{"compound": "a-SiO2 slab with 4.1 surface OH per nm²", "system": "bis(cyclopentadienyl)dimethylhafnium adsorbed, in-plane cell area 1.45 nm²", "method": "transition-state theory on rev-vdW-DF2//r²SCAN+rVV10", "remark": "not checked against measurements; one patch of a glass that a learned potential made; the slab has a lower form", "Arrhenius activation energy of molecular desorption at 250 °C [eV]": 0.96, "log10 k_des (k_des in s⁻¹) for desorption of the intact molecule at 150 °C": 6.6, "log10 k_des (k_des in s⁻¹) for desorption of the intact molecule at 250 °C": 8.9, "log10 k_des (k_des in s⁻¹) for desorption of the intact molecule at 350 °C": 10.3, "log10 k_des (k_des in s⁻¹) for desorption of the intact molecule at 450 °C": 11.4}